compound & case & theory & remark & NQCC C_Q for ¹⁷O [MHz] \\
\hline
amorphous InGaZnO4 & O atom (bonded to 2 In and 2 Ga; 3.98 Å from the defect) at interstitial H (charge -1; as a hydroxyl; nearest metals Ga at 2.4 Å, Zn at 2.6 Å, In at 2.8 Å, Ga at 3.1 Å and Zn at 3.3 Å) & HSE06 on r2SCAN geometries & such values missed their lab check; a learned potential made the glass; metals trap two of the electrons, and in HSE06 such forms are almost never as stable as charge +1; includes a lasting rearrangement of the glass & -1.56 \\